Simulation summary

Task: estimate the GGA-PBE result for cubic perovskite BiAlO3 [Pm-3m] (at 8 GPa).
Answer: computed energy gap 1.77 eV

Task: estimate the GGA-PBEsol result for ordered WGe₀.₆Si₁.₄ [Fmm2, #42] (+2.25% biaxial strain in (001), no Poisson relaxation).
Answer: computed energy gap 0.00 eV

Q: What does r²SCAN give for HfWAl₂N₄ [P3m1, #156]?
A: The computed energy gap is 0.00 eV.

Task: estimate the HSE06@PBE result for TaF₅ [I4/m, #87].
Answer: computed energy gap 7.55 eV

Q: What does r²SCAN give for MgS2 [R-3m]?
A: The computed energy gap is 1.41 eV.

Task: estimate the GGA-PBEsol result for AgCu2Sn [Amm2] (+1.5% biaxial strain in the (100) plane).
Answer: computed energy gap 0.00 eV

Task: estimate the GW (G0W0@PBE) result for LuYO₃ [P3m1, #156] (remark: doubtful: the result may have an error that comes from the set-up or the analysis).
Answer: computed energy gap 4.44 eV

Q: What does optB88-vdW give for CaCN₂ [R3̄m, #166]?
A: The computed energy gap is 3.47 eV.